Simulation summary

4H-SiC (P63mc), Pb on Si's site, 4H polytype, hexagonal (h) Si site, neutral by PBEsol (remark: from a small supercell, whose images affect the defect strongly) -> radial distance R of the 3 nearest C atoms from Pb 2.13 Å, harmonic lead–carbon stretch constant for the 3 closest carbon atoms 12.1 eV/Å², d(Pb–C) for the 4th nearest C atom 2.15 Å, k_stretch(Pb–C) for the 4th nearest C 11.1 eV/Å²